When rock-salt SrO (Fm-3m) (+0.8% biaxial strain in the (001) plane) is calculated with r2SCAN+D3(BJ)-ATM, the static permittivity is 17. As measured, unstrained SrO (rocksalt, Fm-3m) has a static permittivity of 13.1.
We ran SCAN+rVV10 on iron thiogallate (No. 111) (remark: not the ground state) and found that its energy of formation is -0.8 eV per atom.